Computed values

4H-SiC (space group P63mc), Sr on Si's site, 4H polytype, quasi-cubic (k) Si site, charge -2, no free-carrier scattering, 1e20 defects/cm³, averaged over directions; PBEsol (partly with r2SCAN force constants) + T-matrix and Boltzmann transport (remark: the same calculation in r2SCAN missed its lab check on dopants that give free carriers; the defect's scattering is probably a little low; may not be converged in the phonon mesh; from a small supercell, whose images affect the defect strongly); reduction of the lattice thermal conductivity at 300 K 68 %; added thermal resistivity at 300 K 5.1 m K/kW